DFT results

* cubic CdTe, point defect Ti<sub>Cd</sub>, global-minimum configuration found for each charge state: HSE06 (remark: not checked against measurements) isotropic elastic dipole in charge state 0 (positive for lattice expansion) -0.3 eV
* bcc Fe [Im-3m], W on Fe's site: PBEsol (remark: the same calculation in RPBE missed its lab check) principal value of the isotropic elastic dipole tensor, P (positive = expansive) 8.5 eV
* zinc-blende GaAs [F-43m], interstitial Be, in the lowest form on its migration path: HSE06 (remark: the same calculation in r2SCAN missed its lab check) elastic dipole P at charge +2, Fermi level at the valence band maximum, with P<sub>ij</sub> = P δ<sub>ij</sub> (positive for expansion of the host) 4.9 eV
* ZB InP, point defect Al<sub>i</sub>, lowest-energy structure on the migration pathway: HSE06 (remark: a rival form or path lies close; the same calculation in r2SCAN missed its lab check) elastic dipole P at charge +1, Fermi level at the valence band maximum, with P<sub>ij</sub> = P δ<sub>ij</sub> (positive for expansion of the host) 9.7 eV
* Ge-I, point defect Re<sub>Ge</sub>, global-minimum configuration found for each charge state: HSE06 elastic dipole P at charge -1, Fermi level at the valence band maximum, with P<sub>ij</sub> = P δ<sub>ij</sub> (positive for expansion of the host) -0.2 eV
* sphalerite TeZn, point defect N<sub>Te</sub>, global-minimum configuration found for each charge state: HSE06 (remark: not checked against measurements) elastic dipole P at charge -1, Fermi level at the valence band maximum, with P<sub>ij</sub> = P δ<sub>ij</sub> (positive for expansion of the host) -14.8 eV
* cubic GaP, point defect Cl<sub>i</sub>, lowest-energy structure on the migration pathway: r2SCAN (remark: a rival form or path lies close; not checked against measurements) elastic dipole P at charge -1, Fermi level at the valence band maximum, with P<sub>ij</sub> = P δ<sub>ij</sub> (positive for expansion of the host) 14.2 eV
* Nb [Im-3m], P on Nb's site: PBEsol (remark: this method missed its lab check) principal value of the isotropic elastic dipole tensor, P (positive = expansive) -7.9 eV
* zincblende GaSb, Be<sub>Ga</sub>–Te<sub>Sb</sub> center, global-minimum configuration found for each charge state: DD-r²SCAN (remark: not checked against measurements) isotropic elastic dipole in charge state 0 (positive for lattice expansion) -3.9 eV